Computed values

orthorhombic As5In6P (C222, orthorhombic) by PET-MAD-S 1.6 (machine-learned potential) => formation energy -0.38 eV per atom
trigonal GeIn2MgO5 (P3m1, trigonal) by HSE (remark: doubtful: it includes the strain energy of another functional's geometry) => formation energy -1.48 eV per atom
orthorhombic Ba3Fe2O5 (Immm, orthorhombic) by GGA-PBEsol => formation energy -2.06 eV per atom
orthorhombic Ga2Li2SSe3 (Fmm2, orthorhombic) by GGA-PBEsol => formation energy -0.81 eV per atom
SnGe3O6 (R3) by HSE (remark: doubtful: it includes the strain energy of another functional's geometry) => formation energy -1.44 eV per atom
Ba3O (Cmme) by GGA-PBEsol => formation energy -1.25 eV per atom
trigonal Cd2Mg3Pd4 (P-3m1, trigonal) by MACE-MPA-0 (machine-learned potential) => formation energy -0.54 eV per atom
hexagonal Au3Co2Ti3 (P-62m, hexagonal) by LAK (remark: doubtful: it includes the strain energy of another functional's geometry) => formation energy -0.22 eV per atom